## (212)-oriented K3BAs2 surface [P4_2/mnm, No. 136]
r2SCAN results
remark: perhaps lowered by a distortion
surface energy: 0.18 J/m^2

## Zr2Zn2Sn [P-62m, No. 189]
r2SCAN results
average volume per atom: 18.9 Å³ per atom

## Cs3AgO [Pm-3m]
r2SCAN results
net magnetic moment μ: 0.00 μ_B/atom

## (001)-oriented Mn2Ni surface [Pnma, No. 62]
r2SCAN results
work function: 3.56 eV

## LaPd2VO6 [P42/mcm]
r2SCAN results
ρ_calc: 6.42 g cm⁻³
decomposition energy ΔE_d (compound minus competing phases): 283 meV per atom
cohesive energy E_c: 5.31 eV per atom
DOS(E_F): 0.29 per eV per atom

## CoGa2VTe6 [R-3m, No. 166]
r2SCAN+rVV10 results
net magnetic moment μ: 0.00 μ_B/atom

## SrSnC [P2_1/m, No. 11]
r2SCAN results
net magnetic moment μ: 0.00 μ_B/atom

## Na2Mn2GeO5 [Pnma, No. 62]
HSE06 results
computed band gap E_g: 1.83 eV

## YMgCo2 [Pmma]
r2SCAN results
formation energy from the elements: -0.10 eV per atom

## AlMo3O6 [C2/m, No. 12]
r2SCAN results
formation energy from the elements: -2.07 eV per atom

## AgNiFeSnO5 [Pmn2_1, No. 31]
r2SCAN+U results
elastic shear modulus: 41 GPa
elastic modulus: 113 GPa

## SmIn5Al6O18 [Pmc2_1, No. 26]
HSE06 results
HSE06 Young's modulus: 295 GPa
G_HSE06: 116 GPa
bulk modulus B: 219 GPa

## Ca6Pd5RhF24 [P-1, No. 2]
HSE06 results
formation energy from the elements: -2.73 eV per atom

## PtGaSi2 [C2/m, No. 12]
r2SCAN results
formation energy from the elements: -0.34 eV per atom

## ScMn3P3 [R3m, No. 160]
r2SCAN+rVV10 results
formation energy from the elements: -0.82 eV per atom

## (011)-oriented CaYMnC2 surface [Pnma, No. 62]
r2SCAN results
surface energy: 1.16 J/m^2